Computed values

According to PBEsol, PdRh₂Sb (I4/mmm, No. 139) has an incompressibility of 217 GPa.